Formula	Symmetry	measured	Theory	Remark	Formation energy [eV/atom]
Sr<sub>2</sub>TiSnO<sub>6</sub> (strontium titanium tin oxide)	Amm2, #38	-	MACE-MPA-0 (machine-learned potential)	-	-2.81
rutile-type IrO<sub>2</sub>	-	formation enthalpy = -0.8343 eV/atom (298 K)	DFT-r2SCAN	-	-0.95
Ti<sub>2</sub>CN	R-3m, #166	-	optB88-vdW	doubtful: it includes the strain energy of another functional's geometry	-1.52
CoCuSn2	Pnnm	-	RPBE	-	0.00